PBE predicts that a sheet of SnZrSe2Te2 (+1.2% biaxial strain in its plane) has an energy relative to the unstrained cell of 2.386 meV/atom and a mean in-plane stress, positive in tension of 0.690 N/m. WC predicts that InAlS3 (space group Cm) (remark: doubtful: it includes the strain energy of another functional's geometry) has a formation energy of -0.80 eV per atom.